Computed values

Within HSE06 hybrid DFT, L11 CuNi in R-3m (remark: doubtful; without LO-TO splitting) is found to have a highest-frequency Γ mode without LO–TO splitting of 251 1/cm.